Compound & Symmetry & System & Theory & Remark & Result & lab value \\
\hline
C15 ThMg$_2$ & - & - & DFT-r2SCAN & - & magnetic moment per atom 0.00 μB/atom & - \\
Sc2Pt2In & P4/mbm & compare: mixture & BEEF-vdW against the same mixture & - & BEEF-vdW energy relative to the mixture of competing phases -18 meV per atom & - \\
LiDyS$_2$ & P-3m1 & - & vdW-DF3-opt2 & 4f levels left out & computed direct band gap 2.33 eV & - \\
BaHfF6 & R-3 & - & DFT-HSE06 & - & computed energy band gap 9.45 eV & - \\
Hf$_2$Ti$_3$SiAs$_2$ & Cmcm & - & DFT-r2SCAN & - & computed energy band gap 0.00 eV & - \\
Ti3Nb3Sb2 & R32 & - & DFT-PBE & - & formation energy from the elements -0.34 eV/atom & - \\
Ag$_2$TeI$_6$ & C2 & - & DFT-HSE06 & - & computed direct band gap 1.76 eV & - \\
LaAl & Cmcm & - & DFT-r2SCAN & - & formation energy from the elements -0.41 eV/atom & - \\
CsOsCl$_6$ & R-3 & transition: Néel & r2SCAN+rVV10 fit to orders & - & paramagnetic Curie temperature θ$_p$ by total-energy mapping of magnetic orders -129 K; spin-wave bandwidth (total-energy mapping method) 21 meV; magnon velocity v$_m$ by energy-mapping analysis 12.0 km/s & - \\
CsTl$_4$BrF$_4$ & P4mm & - & r2SCAN+rVV10 & - & magnetic moment per atom 0.00 μB/atom & - \\
NbNiGa & Cmcm & - & DFT-r2SCAN & - & magnetic moment per atom 0.29 μB/atom & - \\
double perovskite Ca$_2$CrMoO$_6$ & - & - & r2SCAN+U & - & magnetic moment per atom 0.00 μB/atom & - \\
PdTa$_2$S$_6$ & C2/m & - & rev-vdW-DF2 & - & mass per unit volume 6.60 g/cm^3; formation energy with respect to competing phases 29 meV per atom; density of states at the Fermi level 0.04 per eV per atom & - \\
antimony sulfide iodide (SbSI) & I-4 & - & DFT-HSE06 & - & computed direct band gap 2.22 eV & SbSI (phase not stated): smallest direct gap = 2.03 eV (thermoabsorption) \\
thallous carbonate (Tl$_2$CO$_3$) & C2/m & - & r2SCAN+rVV10 & - & magnetic moment per atom 0.00 μB/atom & - \\
CsZr$_2$V$_3$O$_{12}$ & R-3c & - & DFT-PBEsol & - & mass per unit volume 3.55 g/cm^3 & - \\
CsFe$_2$F$_6$ & Imma & - & r2SCAN+U & - & mass per unit volume 4.11 g/cm^3; formation energy with respect to competing phases -19 meV per atom & - \\
GdCd$_2$ & P6/mmm & - & DFT-r2SCAN & - & modulus of rigidity 30.8 GPa; elastic modulus (E) 79 GPa & - \\
CdZnTe$_2$ & R3m & - & r2SCAN+D3 & - & formation energy from the elements -0.51 eV/atom & - \\
Li2BaSr(PO4)2 & P-3 & - & DFT-r2SCAN & - & formation energy from the elements -2.93 eV/atom & - \\
Cu$_2$MnFeS$_4$ & I-4 & - & DFT-r2SCAN & - & largest atom-resolved magnetic moment 3.67 μB; magnetization 0.08 T; magnitude of the spin polarization at the Fermi level 77 %; ferromagnetic stabilization energy relative to the lowest competing magnetic order -94 meV per magnetic atom & - \\
FeNiSi2 & Fm-3m & - & DFT-r2SCAN & - & cell volume per atom 10.9 Å³ per atom & - \\
Hf$_2$SrBaO$_6$ & #44 & - & G₀W₀@r2SCAN (with r2SCAN's spin-orbit coupling added) & - & smallest direct bandgap in single-shot GW (G₀W₀) with spin–orbit effects 6.06 eV; computed E$_g$,dir − E$_g$ (G0W0+SOC) 0.04 eV & - \\
Rb3Cr5O10 & Cm & - & r2SCAN+rVV10 & the magnetic order is undecided & largest atom-resolved magnetic moment 2.17 μB; magnetization 0.62 T; magnitude of the spin polarization at the Fermi level 100 %; ferromagnetic stabilization energy relative to the lowest competing magnetic order 0.0 meV per magnetic atom & - \\
RbSmS$_2$ & R-3m & - & DFT-HSE06 & 4f levels left out & computed direct band gap 3.64 eV & - \\
PrRu3B2 & P6/mmm, no. 191 & - & DFT-PBE & - & formation energy from the elements -0.37 eV/atom & - \\
BaPtC$_2$ & P4/nmm & - & DFT-HSE06 & - & computed direct band gap 1.39 eV & - \\
LiLa$_3$SiS$_7$ & P6$_3$ & - & DFT-HSE06 & - & computed direct band gap 2.92 eV; mass per unit volume 4.19 g/cm^3; formation energy with respect to competing phases -29 meV per atom & density = 4.218 g/cm³ (hexagonal, calculated from lattice parameters) \\
KCuF$_4$ & P4/mbm & - & r2SCAN+rVV10 & - & formation energy from the elements -2.23 eV/atom & - \\
CaSiF6 & Fm-3m & - & r2SCAN0 & - & magnetic moment per atom 0.00 μB/atom & - \\
TaW4Ge2Si & I4/mcm & - & DFT-r2SCAN & - & incompressibility 248 GPa & - \\
YPtGe2 & Immm & - & DFT-r2SCAN & - & formation energy from the elements -0.94 eV/atom & - \\